First-principles data

AgRh2Se4 in Fd-3m was studied in r2SCAN, where its position of the reflectivity dip equals 610 nm and its reflectance at the dip equals 39 %.